Simulation summary

When monoclinic KHfO3 (C2/m) is calculated with HSE06, the formation enthalpy is -2.6 eV atom⁻¹.

When ThAu2In (Fm-3m) is calculated with r2SCAN, the formation enthalpy is -0.7 eV atom⁻¹.

We ran PBEsol on HfTiSi2O8 (Imm2) and found that its formation enthalpy is -2.9 eV atom⁻¹.

When Ta2SnSe4 (Imm2) is calculated with TM (remark: doubtful: it includes the strain energy of another functional's geometry), the formation enthalpy is -0.7 eV atom⁻¹.

When trigonal BaZrPd2Sb2 (P-3m1) is calculated with HSE06 (remark: doubtful: it includes the strain energy of another functional's geometry), the formation enthalpy is -1.1 eV atom⁻¹.

We ran r²SCAN+rVV10 on tetragonal Sr2NiH5 (I4mm) and found that its formation enthalpy is -0.5 eV atom⁻¹.

We ran SevenNet-l3i5 (machine-learned potential) on monoclinic CaLaGaS4 (P21/m) and found that its formation enthalpy is -1.6 eV atom⁻¹.

We ran PET-OMat-S (machine-learned potential) on cubic Hf4Ir4Co4ZnIn3 (P-43m) and found that its formation enthalpy is -0.5 eV atom⁻¹.

When orthorhombic Cs2Fe4Sb3P (Amm2) is calculated with HSE06 (remark: doubtful: it includes the strain energy of another functional's geometry), the formation enthalpy is 0.1 eV atom⁻¹.

When orthorhombic KAg3ZrSe2S2 (Cmm2) is calculated with LDA, the formation enthalpy is -0.8 eV atom⁻¹.

When a sheet of BiInSb2Se6 (Cm) (1 layer) is calculated with r²SCAN+D4, the formation enthalpy is -0.4 eV atom⁻¹.

When tetragonal FeIr2Al4 (P4/mmm) is calculated with OFR2 (remark: doubtful: it includes the strain energy of another functional's geometry), the formation enthalpy is -0.7 eV atom⁻¹.

When a two-dimensional (2D) nanosheet of monoclinic Hf2ZrTaS8 (C2/m) (1-layer) is calculated with r²SCAN+D3(BJ)-ATM, the formation enthalpy is -1.6 eV atom⁻¹.

We ran PBEsol on cubic SrSnF6 (Fm-3m) and found that its formation enthalpy is -3.1 eV atom⁻¹.

We ran r2SCAN on orthorhombic Ru3Co5 (Pmm2) and found that its formation enthalpy is 0.1 eV atom⁻¹.

We ran PBEsol on tetragonal MgHfPt2Sb2 (I-42d) and found that its formation enthalpy is -0.9 eV atom⁻¹.

We ran SevenNet-l3i5 (machine-learned potential) on monoclinic Pb4Cd3S3Se4 (Cm) and found that its formation enthalpy is -0.5 eV atom⁻¹.

When orthorhombic TaNbRu3 (Cmcm) is calculated with r2SCAN, the formation enthalpy is -0.2 eV atom⁻¹.

We ran LDA on a two-dimensional (2D) nanosheet of monoclinic PbSnSSe (Pm) (1-layer) (remark: doubtful: it includes the strain energy of another functional's geometry) and found that its formation enthalpy is -0.4 eV atom⁻¹.

We ran PBEsol on monoclinic Sr4Mg4GaSn3 (Pm) and found that its formation enthalpy is -0.5 eV atom⁻¹.

We ran HSE06 on Ti8CuNi2Pt (I4/mmm) and found that its formation enthalpy is -0.4 eV atom⁻¹.

When monoclinic Cu3InP2O8 (C2/m) is calculated with GAM (remark: doubtful: it includes the strain energy of another functional's geometry), the formation enthalpy is -1.4 eV atom⁻¹.

We ran PET-MAD-S 1.6 (machine-learned potential) on orthorhombic Mg4CuSe5 (Immm) and found that its formation enthalpy is -1.1 eV atom⁻¹.

When triclinic K2Cu3Ge5O14 (P-1) is calculated with MS0 (remark: doubtful: it includes the strain energy of another functional's geometry), the formation enthalpy is -1.6 eV atom⁻¹.